When Lu₂Pt₂Ga [C2/m] is calculated with r2SCAN, the mean atomic volume is 20 Å^3/atom. We ran MS2 on GaAl₂P₂Sb [I-4m2] ((001) biaxial strain, ε = +3%) and found that its mean atomic volume is 24 Å^3/atom.